Computed values

crystal	symmetry	functional	result	measured
Li2CaHf2N4	R-3m	r2SCAN	D_calc 7.65 g cm⁻³; E_coh per atom 5.69 eV atom⁻¹	-
Nb2SnB2	Pmmn	r2SCAN	D_calc 7.57 g cm⁻³; energy relative to competing phases 143 meV per atom; E_coh per atom 6.24 eV atom⁻¹; N(EF) 0.36 per eV per atom	-
HfAl4C4	P-6m2	r2SCAN	D_calc 5.26 g cm⁻³; energy relative to competing phases 96 meV per atom; E_coh per atom 6.01 eV atom⁻¹; N(EF) 0.20 per eV per atom	-
PdIn14Ge6S28	P-1	r2SCANh	D_calc 4.55 g cm⁻³; energy relative to competing phases 109 meV per atom	-
MgHf6N3S6	P-31m	r2SCAN	D_calc 8.22 g cm⁻³; energy relative to competing phases 61 meV per atom; E_coh per atom 6.28 eV atom⁻¹; N(EF) 0.17 per eV per atom	-
Al4SiC4	I-42m	r2SCAN	D_calc 2.95 g cm⁻³; energy relative to competing phases 184 meV per atom; E_coh per atom 5.55 eV atom⁻¹	Al4SiC4 (hexagonal, P63mc): density = 3.03 g/cm³
AgScZr2Te6	P-31m	r2SCAN	D_calc 6.03 g cm⁻³; energy relative to competing phases 11 meV per atom; E_coh per atom 4.19 eV atom⁻¹; N(EF) 0.04 per eV per atom	-
K3SbH2	P31	r2SCAN+rVV10	D_calc 2.54 g cm⁻³; E_coh per atom 2.13 eV atom⁻¹	-
Mg2Zr3N5	C2/m	r2SCAN	D_calc 5.66 g cm⁻³; energy relative to competing phases 10 meV per atom; E_coh per atom 6.12 eV atom⁻¹; N(EF) 0.15 per eV per atom	-
CuS	P-3m1	r2SCAN	D_calc 4.69 g cm⁻³; energy relative to competing phases 45 meV per atom; E_coh per atom 3.66 eV atom⁻¹; N(EF) 0.52 per eV per atom	CuS (P63/mmc): cohesive energy = 670.2 kJ/mol (298.15 K, atomisation enthalpy at 298 K); CuS (covellite, P63/mmc): density = 4.7 g/cm³
TaSi2	I4/mmm	r2SCAN	D_calc 9.05 g cm⁻³; energy relative to competing phases 82 meV per atom; E_coh per atom 6.14 eV atom⁻¹; N(EF) 0.26 per eV per atom	TaSi2 (P6222): density = 9.1 g/cm³ (ceramic, 298 K)
K4PtSn5Ge4	I4mm	r2SCAN+rVV10	D_calc 4.32 g cm⁻³; energy relative to competing phases 129 meV per atom; E_coh per atom 3.28 eV atom⁻¹	-
Zn2Al3Sb3Te2	C2	r2SCAN+rVV10	D_calc 4.80 g cm⁻³; energy relative to competing phases 28 meV per atom; E_coh per atom 3.13 eV atom⁻¹	-
TaNb2Pb	P4/nmm	r2SCAN	D_calc 11.27 g cm⁻³; E_coh per atom 5.81 eV atom⁻¹; N(EF) 0.896 per eV per atom	-
Pd2AsP2Se	P21212	r2SCAN	D_calc 6.41 g cm⁻³; energy relative to competing phases 93 meV per atom; E_coh per atom 3.74 eV atom⁻¹; N(EF) 0.22 per eV per atom	-
YCoGa	Pnma	PBEsol	D_calc 7.06 g cm⁻³; energy relative to competing phases -23 meV per atom; N(EF) 0.68 per eV per atom	-